DFT results

Calculations on a Zn atom (bonded to 4 O; 2.86 Å from the defect) at interstitial H (charge -1; as H on metal; nearest metals Zn at 1.8 Å, Zn at 1.8 Å, Zn at 2.6 Å, Zn at 2.8 Å and Zn at 2.8 Å) in amorphous Ga-Zn oxide (Ga:Zn = 1:5) with HSE06 on r²SCAN geometries (remark: such values missed their lab check; a learned potential made the glass; usually not the lowest form at this charge) yield an electric quadrupole interaction constant C_Q(⁶⁷Zn) of -17.7 MHz.

Calculations on a Zn atom (with a share of the trapped electrons; neighbours O at 1.93, 1.98 and 2.08 Å; nearest metal Zn at 2.43 Å; 1.8 Å from the defect) at an O vacancy (charge 0; the missing O was bonded to 1 Ga and 3 Zn; nearest metals Zn at 1.4 Å, Zn at 1.8 Å, Zn at 1.8 Å, Ga at 3.2 Å and Zn at 3.2 Å) in a-Ga-Zn-O (cation ratio Ga:Zn = 1:2) with LAK on r²SCAN geometries (remark: such values missed their lab check; a learned potential made the glass; includes a lasting rearrangement of the glass) yield an electric quadrupole interaction constant C_Q(⁶⁷Zn) of 22.6 MHz and a η (EFG) of 0.72.